Simulation summary

DFT-r2SCAN gives Pr3ErO6 (No. 148) an atomic volume of 16.9 Å3/atom.
DFT-r2SCAN predicts that HfOsSb (No. 216) has an atomic volume of 21.0 Å3/atom.